Calculated properties

We ran HSE06+D3(BJ) on Ge$_4$H$_{11}$NO$_2$Te (space group Pmn2$_1$) and found that its calculated lowest direct bandgap is 3.755 eV and its m$_h$* (harmonic average over directions) is 2.198 m_0.
We ran DD-RSH-CAM on monoclinic CBr4 (space group C2/c) (at 8 GPa) and found that its calculated lowest direct bandgap is 3.987 eV.